Simulation summary

amorphous InGaZnO4, H atom (neighbours Zn at 1.64 Å (which has 4 O), Zn at 1.77 Å (3 O); nearest O at 2.57 and 2.67 Å) at an O vacancy holding one H (charge -1; as H on metal; the missing O was bonded to 1 In, 1 Ga and 2 Zn; nearest metals Zn at 1.9 Å, Zn at 2.1 Å, In at 2.7 Å, Ga at 2.7 Å and Zn at 3.1 Å) | LAK on r2SCAN geometries (remark: such values missed their lab check, which had only other elements; a learned potential made the glass; metals trap two of the electrons, and in HSE06 such forms are almost never as stable as charge +1) | quadrupolar coupling C_Q(²H): 0.062 MHz | quadrupole asymmetry parameter η: 0.19